Relaxed structures from a DFT study of the reaction O-Si(OMe)3* + H2O → O-Si(OH)(OMe)2* + MeOH (co-reactant's ligand exchange; following O-H* + Si(OMe)4 → O-Si(OMe)3* + MeOH; the grafted Si is bonded to one O of the surface) on α-cristobalite SiO2(101) with 4.9 single silanols per nm²

They can include metastable forms, forms that only their symmetry keeps from distorting, and reference structures, such as a clean host or a free molecule. Many lattices were held, and may come from another functional. Learned potentials proposed many of the starting structures, and made any amorphous part.

A slab (3 C, 24 H, 67 O and 33 Si atoms), relaxed in r2SCAN+rVV10 with the first 40 atoms held:
127
Lattice="12.8567 0 0 -2.0524 12.6918 0 0 0 25" pbc="T T F"
H 7.08 2.814 6
H 3.353 5.987 6
H -0.375 9.16 6
H 8.755 12.333 6
H 1.73 0.184 6.474
H 10.859 3.357 6.474
H 7.132 6.53 6.474
H 3.405 9.703 6.474
O 5.86 1.102 7.332
O 2.133 4.275 7.332
O 11.262 7.448 7.332
O 7.535 10.621 7.332
Si 6.589 2.542 7.355
Si 2.862 5.715 7.355
Si -0.866 8.888 7.355
Si 8.264 12.061 7.355
Si 2.254 0.295 7.843
O 9.267 0.518 7.774
Si 11.383 3.467 7.843
O 5.539 3.691 7.774
Si 7.656 6.64 7.843
O 1.812 6.864 7.774
Si 3.929 9.813 7.843
O 10.941 10.037 7.774
O 0 2.816 7.898
O 9.129 5.989 7.898
O 5.402 9.162 7.898
O 1.675 12.335 7.898
Si 5.232 0.017 8.345
O 2.383 1.84 8.29
Si 1.505 3.19 8.345
O 11.512 5.013 8.29
Si 10.634 6.363 8.345
O 7.785 8.186 8.29
Si 6.907 9.536 8.345
O 4.058 11.358 8.29
O 7.806 2.577 8.414
O 4.078 5.75 8.414
O 0.351 8.923 8.414
O 9.481 12.096 8.414
Si 10.772 11.238 8.845
Si 9.11 1.721 8.852
O 10.409 2.68 8.864
Si 5.378 4.891 8.853
O 6.68 5.848 8.866
Si 1.651 8.065 8.853
O 2.953 9.022 8.867
O -0.772 12.183 8.87
O 5.251 0.625 9.846
O 1.534 3.841 9.816
O 10.683 7.013 9.818
O 6.913 10.171 9.83
O 5.191 4.298 10.346
O 10.487 10.661 10.326
O 8.959 1.151 10.354
O 1.462 7.491 10.355
O 0.166 2.105 11.231
O 9.223 5.323 11.19
Si 4.623 0.375 11.313
Si 0.894 3.553 11.262
Si 10.008 6.738 11.25
O 5.485 8.515 11.276
Si 6.276 9.931 11.292
O 1.766 11.655 11.28
O -0.164 4.725 11.613
O 8.981 7.931 11.594
O 3.61 1.582 11.675
O 5.28 11.139 11.668
Si 11.041 10.813 11.833
Si 9.449 1.372 11.884
Si 5.689 4.51 11.875
Si 1.938 7.666 11.892
O -0.349 10.141 11.896
O 10.921 0.758 12.144
O 7.168 3.903 12.103
O 3.415 7.069 12.131
O 5.803 6.078 12.234
O 9.571 2.94 12.259
Si 8.709 4.3 12.343
O 2.022 9.226 12.324
Si 1.143 10.579 12.312
O -1.641 12.361 12.262
O 5.775 0.359 12.446
Si 12.482 1.08 12.376
O 2.068 3.615 12.366
O 11.163 6.738 12.385
Si 4.963 7.449 12.385
O 7.463 9.925 12.393
Si -0.382 5.863 12.745
O 8.386 0.621 12.828
Si 3.371 2.746 12.784
O 4.66 3.726 12.846
O 0.897 6.852 12.832
Si 8.763 9.041 12.753
O 10.047 10.028 12.842
Si 5.099 12.27 12.826
O -0.103 1.757 13.835
O 8.917 5.025 13.795
O 1.118 11.243 13.783
O 5.142 8.068 13.875
H 0.831 1.796 14.105
H 9.819 4.976 14.147
O 2.957 2.127 14.221
O -0.733 5.157 14.173
H 8.672 7.365 14.227
H 6.045 8.267 14.158
O 8.446 8.303 14.169
H -0.374 4.274 14.324
O 5.06 11.66 14.313
H 3.485 1.407 14.634
H 4.379 11.034 14.613
H 2.363 8.385 15.023
H -1.27 10.683 15.203
Si 1.655 11.288 15.3
O 4.219 0.136 15.492
O 2.935 10.322 15.563
C 2.795 8.921 15.872
H -1.057 12.244 16.037
H 3.79 8.528 16.063
C -0.9 11.163 16.113
O 0.482 10.856 16.322
H 6.045 0.17 16.477
C 5.034 0.564 16.595
H 5.061 1.653 16.577
H 2.157 8.799 16.749
H -1.457 10.782 16.969
H 4.606 0.228 17.543

A slab (3 C, 24 H, 67 O and 33 Si atoms), relaxed in r2SCAN+rVV10 with the first 40 atoms held:
127
Lattice="12.8567 0 0 -2.0524 12.6918 0 0 0 25" pbc="T T F"
H 7.08 2.814 6
H 3.353 5.987 6
H -0.375 9.16 6
H 8.755 12.333 6
H 1.73 0.184 6.474
H 10.859 3.357 6.474
H 7.132 6.53 6.474
H 3.405 9.703 6.474
O 5.86 1.102 7.332
O 2.133 4.275 7.332
O 11.262 7.448 7.332
O 7.535 10.621 7.332
Si 6.589 2.542 7.355
Si 2.862 5.715 7.355
Si -0.866 8.888 7.355
Si 8.264 12.061 7.355
Si 2.254 0.295 7.843
O 9.267 0.518 7.774
Si 11.383 3.467 7.843
O 5.539 3.691 7.774
Si 7.656 6.64 7.843
O 1.812 6.864 7.774
Si 3.929 9.813 7.843
O 10.941 10.037 7.774
O 0 2.816 7.898
O 9.129 5.989 7.898
O 5.402 9.162 7.898
O 1.675 12.335 7.898
Si 5.232 0.017 8.345
O 2.383 1.84 8.29
Si 1.505 3.19 8.345
O 11.512 5.013 8.29
Si 10.634 6.363 8.345
O 7.785 8.186 8.29
Si 6.907 9.536 8.345
O 4.058 11.358 8.29
O 7.806 2.577 8.414
O 4.078 5.75 8.414
O 0.351 8.923 8.414
O 9.481 12.096 8.414
Si 10.773 11.238 8.846
Si 9.111 1.721 8.851
O 10.409 2.681 8.864
Si 5.378 4.891 8.853
O 6.681 5.847 8.866
Si 1.651 8.065 8.853
O 2.953 9.022 8.867
O -0.772 12.184 8.87
O 5.252 0.628 9.845
O 1.533 3.841 9.815
O 10.683 7.012 9.819
O 6.914 10.17 9.83
O 5.19 4.3 10.346
O 10.492 10.664 10.329
O 8.958 1.154 10.355
O 1.462 7.493 10.356
O 0.165 2.107 11.233
O 9.223 5.323 11.19
Si 4.621 0.376 11.311
Si 0.892 3.556 11.261
Si 10.007 6.739 11.25
O 5.484 8.515 11.278
Si 6.276 9.931 11.292
O 1.764 11.655 11.272
O -0.166 4.727 11.612
O 8.979 7.932 11.592
O 3.608 1.583 11.675
O 5.279 11.14 11.666
Si 11.041 10.814 11.839
Si 9.447 1.373 11.885
Si 5.687 4.511 11.875
Si 1.937 7.668 11.894
O -0.349 10.146 11.908
O 10.919 0.761 12.145
O 7.166 3.905 12.103
O 3.413 7.071 12.134
O 5.8 6.079 12.235
O 9.569 2.942 12.263
Si 8.707 4.302 12.344
O 2.022 9.228 12.326
Si 1.147 10.584 12.311
O -1.645 12.363 12.27
O 5.772 0.358 12.444
Si 12.48 1.083 12.378
O 2.068 3.619 12.363
O 11.161 6.74 12.386
Si 4.961 7.451 12.388
O 7.462 9.928 12.393
Si -0.384 5.865 12.745
O 8.384 0.622 12.828
Si 3.369 2.748 12.782
O 4.66 3.725 12.846
O 0.894 6.856 12.833
Si 8.76 9.041 12.752
O 10.046 10.026 12.844
Si 5.096 12.27 12.824
O -0.107 1.762 13.838
O 8.913 5.029 13.795
O 1.136 11.257 13.778
O 5.141 8.068 13.878
H 0.826 1.809 14.107
O 2.951 2.132 14.219
H 9.813 4.979 14.15
O -0.732 5.158 14.173
H 8.663 7.361 14.221
H 6.044 8.262 14.163
O 8.439 8.299 14.165
H -0.379 4.272 14.319
O 5.059 11.658 14.31
H 3.489 1.421 14.636
H 4.375 11.037 14.613
H 2.242 8.443 15.038
H -1.067 11.897 15.234
Si 1.656 11.325 15.301
O 4.253 0.165 15.466
O 2.918 10.343 15.595
H -1.421 10.251 15.803
C 2.741 8.94 15.874
H 3.73 8.505 15.997
C -0.924 11.19 16.059
O 0.462 10.941 16.315
H 6.079 0.183 16.451
H 5.124 1.687 16.522
C 5.076 0.598 16.561
H 2.149 8.817 16.782
H -1.374 11.604 16.962
H 4.641 0.29 17.515

A slab (3 C, 24 H, 67 O and 33 Si atoms), relaxed in r2SCAN+rVV10 with the first 40 atoms held:
127
Lattice="12.8567 0 0 -2.0524 12.6918 0 0 0 25" pbc="T T F"
H 7.08 2.814 6
H 3.353 5.987 6
H -0.375 9.16 6
H 8.755 12.333 6
H 1.73 0.184 6.474
H 10.859 3.357 6.474
H 7.132 6.53 6.474
H 3.405 9.703 6.474
O 5.86 1.102 7.332
O 2.133 4.275 7.332
O 11.262 7.448 7.332
O 7.535 10.621 7.332
Si 6.589 2.542 7.355
Si 2.862 5.715 7.355
Si -0.866 8.888 7.355
Si 8.264 12.061 7.355
Si 2.254 0.295 7.843
O 9.267 0.518 7.774
Si 11.383 3.467 7.843
O 5.539 3.691 7.774
Si 7.656 6.64 7.843
O 1.812 6.864 7.774
Si 3.929 9.813 7.843
O 10.941 10.037 7.774
O 0 2.816 7.898
O 9.129 5.989 7.898
O 5.402 9.162 7.898
O 1.675 12.335 7.898
Si 5.232 0.017 8.345
O 2.383 1.84 8.29
Si 1.505 3.19 8.345
O 11.512 5.013 8.29
Si 10.634 6.363 8.345
O 7.785 8.186 8.29
Si 6.907 9.536 8.345
O 4.058 11.358 8.29
O 7.806 2.577 8.414
O 4.078 5.75 8.414
O 0.351 8.923 8.414
O 9.481 12.096 8.414
Si 9.109 1.722 8.847
Si 5.379 4.891 8.85
Si 10.774 11.237 8.848
O 10.409 2.68 8.866
O 6.68 5.85 8.866
Si 1.651 8.066 8.86
O 2.955 9.021 8.865
O -0.773 12.186 8.869
O 5.236 0.643 9.832
O 1.55 3.826 9.827
O 10.675 7.011 9.82
O 6.908 10.174 9.83
O 8.945 1.145 10.348
O 5.207 4.284 10.338
O 10.499 10.659 10.329
O 1.473 7.514 10.37
O 0.146 2.121 11.234
O 9.209 5.342 11.208
Si 4.606 0.398 11.296
Si 0.901 3.553 11.274
Si 10.006 6.751 11.257
O 5.492 8.533 11.307
Si 6.286 9.943 11.299
O 1.812 11.654 11.317
O -0.142 4.743 11.608
O 8.985 7.949 11.606
O 3.585 1.598 11.652
O 5.289 11.157 11.675
Si 11.075 10.819 11.832
Si 9.465 1.377 11.864
Si 5.698 4.507 11.864
Si 1.946 7.692 11.914
O -0.314 10.164 11.884
O 10.923 0.743 12.116
O 7.172 3.894 12.125
O 3.422 7.079 12.143
O 9.587 2.944 12.229
O 5.814 6.078 12.203
O -1.626 12.374 12.242
Si 8.716 4.298 12.35
O 5.81 0.473 12.378
Si 12.482 1.075 12.366
O 2.05 3.584 12.412
O 11.164 6.742 12.387
Si 4.972 7.443 12.395
O 2.042 9.241 12.366
O 7.48 9.967 12.39
Si 1.162 10.604 12.381
Si -0.372 5.875 12.744
O 8.408 0.635 12.836
Si 3.381 2.738 12.79
O 4.66 3.734 12.832
O 0.901 6.866 12.84
Si 8.777 9.076 12.752
O 10.072 10.039 12.84
Si 5.086 12.331 12.764
O -0.143 1.743 13.836
O 8.937 4.976 13.819
O 1.054 11.291 13.828
O 5.182 8.016 13.901
H 9.852 4.954 14.141
H 0.752 1.656 14.195
O 3.072 2.096 14.244
O -0.735 5.157 14.164
H 6.098 8.168 14.175
O 8.413 8.359 14.171
O 4.873 11.707 14.239
H -0.345 4.29 14.326
H 8.748 7.465 14.308
H 6.679 2.156 14.515
H 3.723 1.49 14.642
H 1.69 11.16 14.562
H 3.662 9.201 15.288
O 5.366 0.838 15.476
C 6.151 2.044 15.468
H 5.468 2.884 15.588
Si 4.058 12.081 15.594
O 2.82 11.047 15.819
H 2.075 9.161 16.102
C 3.051 9.647 16.077
H 6.946 12.688 16.127
H 6.751 10.923 16.183
H 6.869 2.039 16.293
C 6.509 11.859 16.693
O 5.096 12.019 16.83
H 3.543 9.528 17.045
H 6.936 11.846 17.696

A slab (3 C, 24 H, 67 O and 33 Si atoms), relaxed in r2SCAN+rVV10 with the first 40 atoms held:
127
Lattice="12.8567 0 0 -2.0524 12.6918 0 0 0 25" pbc="T T F"
H 7.08 2.814 6
H 3.353 5.987 6
H -0.375 9.16 6
H 8.755 12.333 6
H 1.73 0.184 6.474
H 10.859 3.357 6.474
H 7.132 6.53 6.474
H 3.405 9.703 6.474
O 5.86 1.102 7.332
O 2.133 4.275 7.332
O 11.262 7.448 7.332
O 7.535 10.621 7.332
Si 6.589 2.542 7.355
Si 2.862 5.715 7.355
Si -0.866 8.888 7.355
Si 8.264 12.061 7.355
Si 2.254 0.294 7.843
O 9.266 0.518 7.774
Si 11.383 3.467 7.843
O 5.539 3.691 7.774
Si 7.656 6.64 7.843
O 1.812 6.864 7.774
Si 3.929 9.813 7.843
O 10.942 10.037 7.774
O 0 2.816 7.898
O 9.129 5.989 7.898
O 5.402 9.162 7.898
O 1.675 12.335 7.898
Si 5.232 0.017 8.345
O 2.383 1.84 8.29
Si 1.505 3.19 8.345
O 11.512 5.013 8.29
Si 10.634 6.363 8.345
O 7.785 8.186 8.29
Si 6.907 9.536 8.345
O 4.058 11.358 8.29
O 7.806 2.577 8.414
O 4.078 5.75 8.414
O 0.351 8.923 8.414
O 9.48 12.096 8.414
Si 10.772 11.238 8.846
Si 9.111 1.721 8.852
O 10.409 2.68 8.864
Si 5.378 4.891 8.853
O 6.68 5.848 8.866
Si 1.651 8.066 8.854
O 2.954 9.022 8.868
O -0.772 12.184 8.87
O 5.251 0.625 9.847
O 1.536 3.842 9.815
O 10.683 7.014 9.818
O 6.915 10.172 9.829
O 5.191 4.3 10.346
O 10.49 10.663 10.328
O 8.959 1.152 10.354
O 1.461 7.495 10.356
O 0.165 2.109 11.231
O 9.22 5.329 11.191
Si 4.624 0.377 11.315
Si 0.893 3.557 11.26
Si 10.008 6.743 11.251
O 5.483 8.52 11.278
Si 6.276 9.935 11.291
O 1.764 11.659 11.286
O -0.164 4.729 11.609
O 8.983 7.938 11.594
O 3.612 1.587 11.674
O 5.281 11.146 11.662
Si 11.041 10.816 11.837
Si 9.45 1.377 11.883
Si 5.688 4.514 11.874
Si 1.937 7.67 11.894
O -0.35 10.146 11.905
O 10.921 0.763 12.145
O 7.166 3.907 12.105
O 3.414 7.073 12.131
O 5.802 6.083 12.233
O 9.572 2.946 12.256
Si 8.707 4.304 12.344
O 2.021 9.229 12.328
Si 1.143 10.584 12.319
O -1.642 12.366 12.264
O 5.776 0.361 12.447
Si 12.482 1.084 12.376
O 2.067 3.619 12.366
O 11.162 6.74 12.386
Si 4.961 7.453 12.386
O 7.462 9.932 12.392
Si -0.382 5.864 12.744
O 8.387 0.628 12.828
Si 3.371 2.751 12.782
O 4.658 3.732 12.846
O 0.895 6.855 12.833
Si 8.761 9.047 12.754
O 10.045 10.034 12.846
Si 5.102 12.273 12.823
O -0.104 1.764 13.835
O 8.915 5.027 13.797
O 1.121 11.248 13.791
O 5.139 8.071 13.877
H 0.829 1.797 14.107
O 2.96 2.131 14.22
H 9.816 4.976 14.15
O -0.731 5.153 14.17
H 8.67 7.372 14.231
H 6.043 8.268 14.161
O 8.435 8.307 14.166
H -0.378 4.266 14.313
O 5.072 11.657 14.308
H 3.504 1.419 14.625
H 4.396 11.027 14.608
H 2.389 8.392 15.02
H -1.264 11.151 15.3
Si 1.689 11.323 15.296
O 4.287 0.164 15.444
O 2.948 10.331 15.559
C 2.793 8.935 15.877
H 3.78 8.541 16.106
C -0.804 11.47 16.24
H -0.808 12.564 16.289
H 6.122 0.245 16.406
O 0.527 10.957 16.356
C 5.101 0.603 16.544
H 5.09 1.694 16.543
H 2.127 8.823 16.735
H -1.384 11.076 17.074
H 4.698 0.238 17.493

A slab (3 C, 26 H, 68 O and 33 Si atoms), relaxed in r2SCAN+rVV10 with the first 40 atoms held:
130
Lattice="12.8567 0 0 -2.0524 12.6918 0 0 0 25" pbc="T T F"
H 7.08 2.814 6
H 3.353 5.987 6
H -0.375 9.16 6
H 8.755 12.333 6
H 1.73 0.184 6.474
H 10.859 3.357 6.474
H 7.132 6.53 6.474
H 3.405 9.703 6.474
O 5.86 1.102 7.332
O 2.133 4.275 7.332
O 11.262 7.448 7.332
O 7.535 10.621 7.332
Si 6.589 2.542 7.355
Si 2.862 5.715 7.355
Si -0.866 8.888 7.355
Si 8.264 12.061 7.355
Si 2.254 0.294 7.843
O 9.266 0.518 7.774
Si 11.383 3.467 7.843
O 5.539 3.691 7.774
Si 7.656 6.64 7.843
O 1.812 6.864 7.774
Si 3.929 9.813 7.843
O 10.942 10.037 7.774
O 0 2.816 7.898
O 9.129 5.989 7.898
O 5.402 9.162 7.898
O 1.675 12.335 7.898
Si 5.232 0.017 8.345
O 2.383 1.84 8.29
Si 1.505 3.19 8.345
O 11.512 5.013 8.29
Si 10.634 6.363 8.345
O 7.785 8.186 8.29
Si 6.907 9.536 8.345
O 4.058 11.358 8.29
O 7.806 2.577 8.414
O 4.078 5.75 8.414
O 0.351 8.923 8.414
O 9.48 12.096 8.414
Si 9.105 1.721 8.845
Si 5.381 4.893 8.848
Si 10.774 11.239 8.845
O 10.412 2.672 8.866
O 6.681 5.851 8.864
Si 1.65 8.064 8.853
O 2.952 9.02 8.868
O -0.773 12.186 8.871
O 5.25 0.642 9.839
O 1.555 3.786 9.847
O 10.698 7.013 9.817
O 6.913 10.17 9.835
O 8.895 1.146 10.335
O 5.213 4.296 10.335
O 1.452 7.476 10.347
O 10.506 10.663 10.33
O 9.325 5.247 11.173
O 1.816 11.614 11.233
Si 4.641 0.351 11.306
O 0.193 2.074 11.302
Si 0.961 3.502 11.318
Si 10.056 6.688 11.254
O 5.521 8.478 11.266
Si 6.305 9.894 11.306
O 8.99 7.84 11.619
O 3.606 1.52 11.724
O -0.086 4.685 11.668
O 5.303 11.079 11.739
Si 9.455 1.314 11.841
Si 11.069 10.772 11.837
Si 5.748 4.497 11.851
Si 1.974 7.634 11.872
O -0.309 10.123 11.882
O 10.917 0.637 11.966
O 7.229 3.879 12.046
O 3.448 7.011 12.052
O 5.864 6.061 12.23
O 9.62 2.867 12.262
Si 8.771 4.24 12.324
O 2.072 9.194 12.296
Si 1.197 10.548 12.275
O -1.65 12.308 12.333
O 5.811 0.35 12.417
Si 12.439 1.012 12.354
O 2.121 3.523 12.441
O 11.22 6.711 12.378
Si 4.982 7.407 12.362
O 7.504 9.868 12.394
O 8.434 0.564 12.828
Si 3.468 2.7 12.836
O 4.724 3.716 12.811
Si -0.326 5.847 12.768
O 0.948 6.84 12.842
Si 8.795 8.973 12.759
O 10.088 9.949 12.825
Si 5.112 12.255 12.843
O 1.216 11.244 13.728
O -0.28 1.729 13.814
O 8.965 4.973 13.772
O 5.08 8.025 13.858
H 9.857 4.919 14.144
O -0.692 5.181 14.211
H 8.67 7.31 14.239
H 5.957 8.241 14.197
O 8.511 8.263 14.195
O 3.425 2.158 14.351
H -0.24 4.358 14.429
O 5.012 11.742 14.365
H 12.443 1.183 14.593
H -0.836 8.991 14.59
H 3.075 1.3 14.653
H 4.184 11.389 14.751
H 5.266 1.81 15.283
H -1.458 10.478 15.343
Si 1.337 11.108 15.33
H 6.428 0.818 15.447
C -0.861 9.575 15.515
H 3.285 8.786 15.596
O 2.877 10.829 15.777
O 0.842 12.582 15.819
O 5.877 1.442 15.936
O 0.466 9.891 15.939
H -1.334 8.982 16.298
C 3.354 9.588 16.333
H 4.4 9.742 16.598
C 3.064 0.329 17.18
H 2.778 9.33 17.222
H 2.468 1.233 17.305
H 4.116 0.556 17.358
H 0.652 12.255 17.874

A slab (3 C, 26 H, 68 O and 33 Si atoms), relaxed in r2SCAN+rVV10 with the first 40 atoms held:
130
Lattice="12.8567 0 0 -2.0524 12.6918 0 0 0 25" pbc="T T F"
H 7.08 2.814 6
H 3.353 5.987 6
H -0.375 9.16 6
H 8.755 12.333 6
H 1.73 0.184 6.474
H 10.859 3.357 6.474
H 7.132 6.53 6.474
H 3.405 9.703 6.474
O 5.86 1.102 7.332
O 2.133 4.275 7.332
O 11.262 7.448 7.332
O 7.535 10.621 7.332
Si 6.589 2.542 7.355
Si 2.862 5.715 7.355
Si -0.866 8.888 7.355
Si 8.264 12.061 7.355
Si 2.254 0.294 7.843
O 9.266 0.518 7.774
Si 11.383 3.467 7.843
O 5.539 3.691 7.774
Si 7.656 6.64 7.843
O 1.812 6.864 7.774
Si 3.929 9.813 7.843
O 10.942 10.037 7.774
O 0 2.816 7.898
O 9.129 5.989 7.898
O 5.402 9.162 7.898
O 1.675 12.335 7.898
Si 5.232 0.017 8.345
O 2.383 1.84 8.29
Si 1.505 3.19 8.345
O 11.512 5.013 8.29
Si 10.634 6.363 8.345
O 7.785 8.186 8.29
Si 6.907 9.536 8.345
O 4.058 11.358 8.29
O 7.806 2.577 8.414
O 4.078 5.75 8.414
O 0.351 8.923 8.414
O 9.48 12.096 8.414
Si 9.105 1.721 8.847
Si 5.381 4.893 8.849
Si 10.776 11.238 8.847
O 10.411 2.673 8.867
O 6.682 5.85 8.866
Si 1.651 8.066 8.857
O 2.955 9.019 8.866
O -0.776 12.191 8.87
O 5.255 0.662 9.828
O 1.533 3.787 9.846
O 10.683 7.007 9.821
O 6.916 10.172 9.83
O 8.899 1.144 10.34
O 5.205 4.303 10.341
O 10.53 10.648 10.329
O 1.461 7.506 10.363
O 9.293 5.262 11.194
O 5.517 8.462 11.242
O 1.784 11.623 11.159
Si 4.608 0.354 11.275
O 0.106 2.124 11.317
Si 0.908 3.533 11.31
Si 10.027 6.705 11.256
Si 6.286 9.885 11.287
O 8.963 7.865 11.607
O 3.578 1.535 11.681
O -0.102 4.745 11.653
O 5.258 11.063 11.687
Si 11.066 10.784 11.846
Si 9.423 1.315 11.86
Si 5.719 4.499 11.864
Si 1.957 7.692 11.897
O 10.884 0.651 12.032
O -0.311 10.157 11.96
O 7.199 3.891 12.082
O 3.426 7.062 12.107
O 9.577 2.869 12.278
Si 8.745 4.252 12.345
O 5.818 6.058 12.26
O 2.065 9.25 12.32
Si 1.202 10.619 12.298
O -1.664 12.335 12.294
O 5.775 0.345 12.396
Si 12.416 1.027 12.373
O 2.076 3.534 12.429
O 11.184 6.741 12.387
Si 4.973 7.43 12.376
O 7.469 9.89 12.389
Si 8.766 8.999 12.749
O 8.378 0.552 12.821
Si 3.42 2.706 12.795
O 4.691 3.698 12.813
Si -0.349 5.894 12.768
O 10.055 9.976 12.816
Si 5.071 12.229 12.793
O 0.918 6.893 12.85
O 1.321 11.438 13.668
O 8.949 4.974 13.797
O 5.138 8.089 13.85
O -0.233 1.682 13.855
H 9.85 4.935 14.151
O -0.715 5.208 14.202
H 6.038 8.224 14.173
O 8.449 8.286 14.177
O 3.341 2.119 14.305
H 8.69 7.354 14.26
O 4.945 11.671 14.312
H -0.235 4.408 14.441
H -0.069 1.06 14.571
H 2.705 1.43 14.593
H 4.304 10.98 14.57
H 4.509 1.005 14.989
H -1.337 10.923 14.963
H -1.258 9.158 15.115
H 3.652 12.646 15.169
H 2.459 8.546 15.342
Si 1.405 11.368 15.304
O 4.798 0.188 15.452
C -0.988 10.102 15.599
O 2.809 10.569 15.743
O 0.364 12.657 15.698
O 0.408 10.135 15.806
C 2.871 9.192 16.122
H 3.924 8.948 16.267
H -1.518 10.162 16.557
H 2.318 9.02 17.046
C 2.154 0.275 17.061
H 1.323 0.985 17.103
H 3.028 0.734 17.536
H -0.178 12.068 17.622

A slab (3 C, 26 H, 68 O and 33 Si atoms), relaxed in r2SCAN+rVV10 with the first 40 atoms held:
130
Lattice="12.8567 0 0 -2.0524 12.6918 0 0 0 25" pbc="T T F"
H 7.08 2.814 6
H 3.353 5.987 6
H -0.375 9.16 6
H 8.755 12.333 6
H 1.73 0.184 6.474
H 10.859 3.357 6.474
H 7.132 6.53 6.474
H 3.405 9.703 6.474
O 5.86 1.102 7.332
O 2.133 4.275 7.332
O 11.262 7.448 7.332
O 7.535 10.621 7.332
Si 6.589 2.542 7.355
Si 2.862 5.715 7.355
Si -0.866 8.888 7.355
Si 8.264 12.061 7.355
Si 2.254 0.294 7.843
O 9.266 0.518 7.774
Si 11.383 3.467 7.843
O 5.539 3.691 7.774
Si 7.656 6.64 7.843
O 1.812 6.864 7.774
Si 3.929 9.813 7.843
O 10.942 10.037 7.774
O 0 2.816 7.898
O 9.129 5.989 7.898
O 5.402 9.162 7.898
O 1.675 12.335 7.898
Si 5.232 0.017 8.345
O 2.383 1.84 8.29
Si 1.505 3.19 8.345
O 11.512 5.013 8.29
Si 10.634 6.363 8.345
O 7.785 8.186 8.29
Si 6.907 9.536 8.345
O 4.058 11.358 8.29
O 7.806 2.577 8.414
O 4.078 5.75 8.414
O 0.351 8.923 8.414
O 9.48 12.096 8.414
Si 5.382 4.894 8.845
Si 10.771 11.234 8.842
Si 9.108 1.719 8.854
O 10.41 2.676 8.866
O 6.681 5.852 8.866
Si 1.652 8.067 8.857
O 2.955 9.022 8.865
O -0.777 12.185 8.872
O 5.256 0.664 9.827
O 10.688 7.012 9.819
O 6.905 10.194 9.823
O 1.523 3.776 9.851
O 5.211 4.296 10.333
O 10.478 10.613 10.301
O 8.941 1.143 10.356
O 1.481 7.511 10.367
O 9.297 5.278 11.197
O 1.775 11.659 11.194
Si 4.605 0.387 11.277
Si 0.905 3.544 11.323
Si 10.033 6.719 11.256
O 5.515 8.508 11.251
Si 6.292 9.926 11.291
O 0.101 2.14 11.374
O 8.97 7.88 11.605
O 3.59 1.587 11.666
O -0.095 4.77 11.654
O 5.27 11.1 11.718
Si 5.737 4.525 11.846
O -0.317 10.105 11.834
Si 11.066 10.756 11.795
Si 9.447 1.328 11.885
Si 1.973 7.717 11.901
O 10.904 0.675 12.121
O 7.209 3.904 12.076
O 3.444 7.098 12.133
O 5.846 6.09 12.205
O -1.632 12.311 12.195
O 9.59 2.89 12.281
Si 8.753 4.267 12.346
O 2.066 9.28 12.317
Si 1.153 10.617 12.273
O 5.767 0.386 12.402
Si 12.462 0.996 12.412
O 2.085 3.574 12.432
O 11.188 6.756 12.389
Si 4.999 7.454 12.375
O 7.495 9.928 12.372
Si 8.775 9.018 12.742
O 8.375 0.588 12.84
Si 3.439 2.758 12.782
O 4.704 3.755 12.811
Si -0.337 5.921 12.767
O 10.085 9.971 12.818
Si 5.062 12.273 12.816
O 0.93 6.92 12.851
O 1.078 11.396 13.667
O 8.951 4.988 13.8
O -0.096 1.499 13.932
O 5.211 8.076 13.858
H 9.846 4.932 14.165
O -0.696 5.248 14.21
H 6.124 8.199 14.155
O 8.426 8.309 14.166
O 3.373 2.156 14.286
H 8.699 7.388 14.267
O 4.871 11.738 14.338
H 0.469 0.901 14.448
H -0.139 4.526 14.516
H 2.705 1.463 14.555
H 4.216 11.04 14.567
H 4.401 1.051 14.982
H -1.406 10.569 15.072
H 2.008 8.648 15.166
H 3.516 12.628 15.191
Si 1.315 11.515 15.281
O 4.654 0.202 15.438
O 2.247 0.178 15.461
O 2.717 10.586 15.52
H 3.696 8.803 15.697
C 2.686 9.192 15.832
C -1.042 10.435 16.097
O 0.374 10.481 16.166
H -1.36 9.452 16.451
H -1.506 11.199 16.73
C 2.061 0.734 16.765
H 1.091 1.237 16.799
H 2.358 9.038 16.861
H 2.844 1.466 16.993
H 0.026 12.643 17.531
